Computed values

compound & symmetry & case & theory & remark & result \\
\hline
Co₄Ni₃ & #71 & (0 0 1)-oriented surface, terminated by half a plane of Co, with Ni, Co, Ni, Co and Co beneath & DFT-r2SCAN & - & work function φ 4.60 eV \\
InP & - & V_In-O_P & DFT-HSE06 & O_P–v_In can rearrange into a lower defect; v_In(0) can rearrange into a lower defect; the host may rearrange around v_In(0); v_In can rearrange into a lower defect & binding energy (neutral pair from neutral constituents, isolated defects minus complex) 2.01 eV \\
CaGaO(BO₃) & #37 & (0 1 0)-oriented surface, O-terminated, with Ca beneath & DFT-r2SCAN & - & offset of occupied surface levels above the VB edge 0.11 eV; average surface stress (f_xx + f_yy)/2 (positive in tension) 0.0 N/m \\
MgGeTeO₆ & #163 & V_O defect, in equilibrium with the host's decomposition products & r2SCAN with HSE06 band edges & further charges may be stable & formation energy (E_F = E_g/2) 2.29 eV \\
CaMgMnF6 & P-31c & (10-12) surface, ending in F over F and F & r2SCAN+U & - & outward relaxation of surface F atoms relative to the slab center -0.06 Å \\
Sr2Bi2O2S3 & C2/m & Sr on Bi's site, in the growth that favours it most & r2SCAN with HSE06 band edges & - & formation energy E_f of the defect with charge 0 for a Fermi level at the top of the valence band 1.80 eV; formation energy E_f of the defect with charge -1 for a Fermi level at the top of the valence band 1.81 eV \\
alpha-quartz SiO2 & P3221 & As on Si's site next to a vacancy of Si & DFT-HSE06 & As_Si–v_Si(-5) can rearrange into a lower defect; the host may rearrange around As_Si–v_Si(-5); As_Si–v_Si(-5) may not be converged; shallow levels aren't counted & minimum stable charge -5 e \\
SrSeO₃ & #11 & Cl_O defect, Wyckoff position 2e at (0.83, 0.25, 0.89) & r2SCAN with HSE06 band edges & - & zero-phonon line for hole capture in charge state 0 2.96 eV; Franck-Condon shift d_FC for capture of a hole by a center of charge 0 1.82 eV; avg. phonon energy (h⁺ capture at q = 0) 35 meV; lower bound on the Huang–Rhys factor S for hole capture in charge state 0 51.7; classical hole capture barrier (q = 0) 0.18 eV; PL peak position for radiative hole capture by the 0 charge state 1.14 eV \\
NbO₂ & #14 & (1 0 0)-oriented surface, O-terminated, with Nb beneath & DFT-r2SCAN & - & outward relaxation of surface O atoms relative to the slab center -0.11 Å \\
Mg₂InPN₄ & #31 & (1 1 0)-oriented surface, In-terminated, with N beneath, from the bulk band edges & DFT-r2SCAN & - & valence band maximum below the vacuum level 4.41 eV \\
chalcopyrite MgSnAs2 & - & samarium substitutional on magnesium, under the most favorable growth conditions for the defect & r2SCAN+rVV10 with HSE06 band edges & - & formation energy E_f of the defect with charge +1 for a Fermi level at the top of the valence band 1.05 eV; formation energy E_f of the defect with charge 0 for a Fermi level at the top of the valence band 2.33 eV; formation energy E_f of the defect with charge -1 for a Fermi level at the top of the valence band 4.33 eV \\
Mn₀.₅Sc₀.₅CoSi & #62 & random-alloy phase & DFT-r2SCAN & - & ΔE_mix 38.5 meV per atom; regular-solution coefficient of the mixing energy 0.462 eV per shared site; theoretical density 5.69 g/cm³; relative volume deviation from Vegard's law 0.8 % \\
MnIr₆Al₅ & #65 & (0 1 0)-oriented surface, Ir₂Al₂-terminated, with MnIr₂Al beneath & DFT-r2SCAN & - & average surface stress (f_xx + f_yy)/2 (positive in tension) 4.9 N/m \\
ordered AgGaSe₀.₅S₁.₅ & #5 & Ag_Ga defect & DFT-HSE06 & - & acceptor level (-1/0) above E_v 0.44 eV; acceptor level (-1/0) below E_c 1.59 eV; double acceptor level (-2/-1) above E_v 1.12 eV; double acceptor level (-2/-1) below E_c 0.91 eV \\
CaZnSbF & #129 & (1 0 1)-oriented surface, Sb-terminated, with ZnF beneath, from the bulk band edges & DFT-r2SCAN & - & valence band maximum below the vacuum level 4.42 eV \\
NiSO₄ & #63 & (1 1 2)-oriented surface, O-terminated, with O and O beneath, from the bulk band edges & DFT-HSE06 & - & valence band maximum below the vacuum level 9.12 eV \\
ZnO & - & Sn_Zn-Al_Zn & DFT-HSE06 & - & spin magnetic moment in the +3 charge state 0 μ_B; spin magnetic moment in the +1 charge state 0 μ_B \\
NaVSe2 & R-3m & (01-12) surface, ending in Se over NaV & DFT-r2SCAN & - & V magnetic moment (topmost sites, within atomic spheres) 1.65 μ_B \\
BaRh₂Si₉ & #15 & Hᵢ defect & DFT-HSE06 & - & donor level (0/+1) above E_v 0.34 eV; donor level (0/+1) below E_c 0.00 eV \\
wurtzite BeO & - & diffusion of interstitial Cl, singly positive & DFT-HSE06 & this method missed its lab check & migration energy within the (0 0 1) plane 2.06 eV \\
beta-Si₃N₄ & #176 & Hᵢ-C_Si & DFT-HSE06 & - & metastable triple acceptor level (-3/-2) above E_v 4.16 eV; metastable triple acceptor level (-3/-2) below E_c 1.62 eV \\
AuAsO₄ & #15 & - & DFT-r2SCAN & - & distance to the convex hull 0.0 meV per atom; cohesion energy 3.75 eV/atom; theoretical density 6.06 g/cm³; formation energy E_f calculated with spin–orbit coupling (SOC) -0.825 eV/atom \\
Sr3WO6 & R-3 & V on W's site, site 3a at 0 0 0 & r2SCAN with HSE06 band edges & further charges may be stable & no. of unpaired e⁻ (charge +1) 0.00; no. of unpaired e⁻ (charge -1) 0.00; no. of unpaired e⁻ (charge -2) 1 \\
LiTaO₂ & #194 & V_Ta defect, Δμ at the growth limit of lowest defect ΔH_f & r2SCAN with HSE06 band edges & - & formation energy (E_F = E_g/2) 1.59 eV \\